Q: What does SevenNet-l3i5 (machine-learned potential) give for Y2Sc3BN6 in P3m1?
A: The lowest optical phonon at the zone centre (negative if imaginary) is -755.7 cm⁻¹.